DFT results

Formula, Space group, System, Theory, Remark, Result
baddeleyite-type HfO₂, -, "W_Hf–Hᵢ center, charge 0, spin 1/2, about C1 symmetry, nucleus: H with 1 W at 1.64 Å, part of the defect, 1.64 Å from the atom with the most spin", hybrid DFT (HSE06), -, ¹H Fermi contact coupling -56.7 MHz; axial component b of the ¹H hyperfine tensor (with A∥ = a + 2b) 10.8 MHz; spin-up minus spin-down electron count in the atom's Voronoi cell -0.003 electrons; s-orbital spin population in the atom's PAW sphere -0.014 electrons; integrated p spin density inside the atomic PAW sphere 0.001 electrons
zinc-blende InP, F-43m, "B on In's site next to interstitial H, charge 0, spin 1/2, about C3v symmetry, nucleus: H with 1 B at 1.27 Å, part of the defect, 1.94 Å from the atom with the most spin", PBEsol on HSE06 geometries, this charge is never the stable one, ¹H Fermi contact coupling 82.3 MHz; axial component b of the ¹H hyperfine tensor (with A∥ = a + 2b) 20.5 MHz; spin-up minus spin-down electron count in the atom's Voronoi cell 0.124 electrons
α-Al2O3, R-3c, "Zr on Al's site next to interstitial H, charge +1, spin 1/2, about C1 symmetry, nucleus: H with 1 O at 1.59 Å and 1 Zr at 1.93 Å, part of the defect and with the most spin", DD-PBE0 on HSE06 geometries, this charge is never the stable one, ¹H Fermi contact coupling 1062 MHz; axial component b of the ¹H hyperfine tensor (with A∥ = a + 2b) 12.8 MHz; spin-up minus spin-down electron count in the atom's Voronoi cell 0.548 electrons
hexagonal BN, -, "B_N–Hᵢ center, at the measured lattice, charge 0, spin 1/2, about Cs symmetry, nucleus: H with 2 B at 1.24 to 1.38 Å, part of the defect, 1.24 Å from the atom with the most spin", r2SCAN on HSE06 geometries, -, ¹H Fermi contact coupling 31.2 MHz; axial component b of the ¹H hyperfine tensor (with A∥ = a + 2b) -10.4 MHz; spin-up minus spin-down electron count in the atom's Voronoi cell 0.073 electrons